Calculated properties

With LAK on r2SCAN geometries, we obtain for an O atom (bonded to 2 In, 1 Ga and 1 Zn; 3.54 Å from the defect) at an O vacancy holding one H (charge +1; as H on metal; the missing O was bonded to 2 In and 1 Zn; nearest metals In at 1.9 Å, In at 2.0 Å, In at 3.2 Å, Zn at 3.4 Å and In at 3.4 Å) in InGaZnO$_4$ in a low-density amorphous state at 5.53 g/cm³ (remark: such values missed their lab check; a learned potential made the glass; includes a lasting rearrangement of the glass) a ¹⁷O C_Q of 2.00 MHz.